Simulation summary

r2SCAN+SOC predicts that the point defect Pt<sub>Sn</sub><sup>0</sup> in tetragonal Pt<sub>5</sub>AlSn (P4/mmm, No. 123) (28-atom cell, μ<sub>i</sub> = μ<sub>i</sub>(pure element)) (remark: doubtful: it includes the strain energy of another functional's geometry) has an E<sub>form</sub> of 1.71 eV.

HSE06 gives Sb substituting for Ag (6-fold site) in Ag5Se4 (I4/m) (1 in 15) a density of electronic states g(E) within roughly 0.4 eV on either side of the Fermi level of 0.258 states/eV per atom.

r2SCAN predicts that the (010) surface of monoclinic Ga<sub>3</sub>Al<sub>2</sub>N<sub>2</sub>P<sub>3</sub> (Cm, No. 8) (7.1 Å thick film) has a specific surface energy of 0.89 J/m2.

r2SCAN+rVV10 gives the point defect V<sub>Ba</sub><sup>0</sup> (next to 3 S and 3 Se) in rhombohedral ordered BaS<sub>0.25</sub>Se<sub>0.75</sub> (R-3m, No. 166) (supercell of 32 atoms) (remark: doubtful: the moment doesn't fit the electron count, so bands are partly filled on this k-mesh) a total spin magnetic moment of the cell of 1.895 Bohr magnetons and a maximum spin magnetic moment on a single atom of 0.281 Bohr magnetons.

WC gives the (001) surface of orthorhombic VCr<sub>3</sub> (Cmcm, No. 63) (8.1 Å thick film) a density of electronic states g(E) within roughly 0.2 eV on either side of the Fermi level of 0.974 states/eV per atom.

HSE06 gives the (10-10) surface of ScAu5 (P-62m) (8.6 Å film) a calculated band gap of 0.00 eV.

r2SCAN+D3(BJ) predicts that the point defect Sn<sub>Sb</sub> (site 2 of 7) in trigonal ordered AlAs<sub>0.125</sub>Sb<sub>0.875</sub> (P3m1, No. 156) (1 out of 21) has a substitutional energy of 1.36 eV.

LDA gives monoclinic Cu<sub>2</sub>InSeS<sub>2</sub> (Cc, No. 9) a density of electronic states g(E) within roughly 0.4 eV on either side of the Fermi level of 0.462 states/eV per atom.

GW (G0W0@r2SCAN) gives the point defect As<sub>O</sub> (next to 3 Ca and 3 Mg) in trigonal Ca<sub>2</sub>MgO<sub>3</sub> (P-3m1, No. 164) (1 out of 12) a calculated largest energy gap near the Fermi level of 2.461 eV and a calculated energy of the lowest unoccupied state relative to the highest occupied state of 1.487 eV.

HSE06 gives the (010) surface of monoclinic Mg<sub>2</sub>CdSe<sub>3</sub> (Cc, No. 9) (6.3 Å thick film) an electron affinity of 3.36 eV.

PBEsol+DMFT gives the (010) surface of monoclinic NaNiO<sub>2</sub> (P2<sub>1</sub>/c, No. 14) (6.0 Å thick film) a calculated band gap of 1.03 eV.

SevenNet-l3i5 (machine-learned potential) predicts that NbCrGaC (P63mc) has a G<sub>Hill</sub> of 59.16 GPa, a Hill Young's modulus E<sub>H</sub> of 158.9 GPa, an elastic stiffness c11 of 248.0 GPa, an elastic stiffness c12 of 139.8 GPa, an elastic stiffness c13 of 126.1 GPa and an elastic stiffness c33 of 235.8 GPa.

PBEsol gives rhombohedral ordered In<sub>0.5</sub>Al<sub>0.5</sub>Te (R3m, No. 160) a cell volume per atom of 27.3 Å³ per atom.

vdW-DF3-opt2 predicts that the point defect Zn<sub>In</sub> (site 4 of 5) in monoclinic In<sub>5</sub>Ga<sub>2</sub>As<sub>7</sub> (Cm, No. 8) (1 out of 15) (remark: doubtful: it includes the strain energy of another functional's geometry) has a substitutional energy of 0.39 eV.

PBEsol predicts that the point defect Hf<sub>Np</sub> in cubic NpIr<sub>2</sub> (Fd-3m, No. 227) (1 out of 8) has a cell parameter a of 7.430 Å, a mean distance between the dopant and its 16 nearest neighbours of 3.106 Å and a ΔV<sub>atom</sub>/V<sub>atom</sub> of -0.911 %.

HISS gives the point defect V<sub>Ga</sub><sup>0</sup> (site 6 of 6) in rhombohedral InGa<sub>6</sub>P<sub>7</sub> (R3m, No. 160) (supercell of 42 atoms) a calculated largest energy gap near the Fermi level of 1.071 eV, a calculated energy of the lowest unoccupied state relative to the highest occupied state of 0.000 eV, a total spin magnetic moment of the cell of 3 Bohr magnetons and a maximum spin magnetic moment on a single atom of 0.425 Bohr magnetons.

r2SCAN+SOC predicts that cubic Sc<sub>2</sub>Ni<sub>6</sub>B (Fm-3m, No. 225) (remark: doubtful: the average over energy may be far from the value at the Fermi level itself, and can even change the other way) has a density of electronic states g(E) within roughly 0.4 eV on either side of the Fermi level of 0.467 states/eV per atom.

HISS gives the (11-20) surface of hexagonal Mo<sub>3</sub>Ru<sub>5</sub> (P-6m2, No. 187) (4.1 Å thick film) a calculated band gap of 0.00 eV.

HSE03 predicts that tetragonal Sc<sub>3</sub>RuAl<sub>2</sub> (P4/mmm, No. 123) has a density of electronic states g(E) within roughly 0.4 eV on either side of the Fermi level of 0.303 states/eV per atom.

vdW-DF-cx predicts that the point defect H<sub>O</sub> (site 3 of 9) in triclinic Cu<sub>3</sub>Mo<sub>2</sub>O<sub>9</sub> (P-1, No. 2) (1 out of 18) (remark: doubtful: the moment doesn't fit the electron count, so bands are partly filled on this k-mesh) has a total spin magnetic moment of the cell of 3.854 Bohr magnetons and a maximum spin magnetic moment on a single atom of 0.459 Bohr magnetons.

LDA gives the point defect Ga<sub>In</sub> (4-fold site) in orthorhombic InBr<sub>2</sub> (Pnna, No. 52) (1 out of 16) a substitutional energy of -0.20 eV.

LDA predicts that tetragonal Hf<sub>2</sub>Si (I4/mcm, No. 140) has a density of electronic states g(E) within roughly 0.4 eV on either side of the Fermi level of 0.477 states/eV per atom.

PBEsol predicts that rhombohedral Na<sub>2</sub>BeGeCl<sub>6</sub> (R3, No. 146) has a mass per unit volume of 2.287 g/cm³, an average nearest-neighbor distance ⟨d<sub>NN</sub>⟩ of 2.276 Å, a cell parameter a of 6.559 Å, a lattice constant c of 19.89 Å and an average distance from Na to its 6 nearest neighbors of 2.832 Å.

HSE12 gives the (110) surface of tetragonal Mg<sub>4</sub>Ga<sub>2</sub>N (I4<sub>1</sub>/amd, No. 141) (6.0 Å thick film) a density of electronic states g(E) within roughly 0.2 eV on either side of the Fermi level of 0.278 states/eV per atom.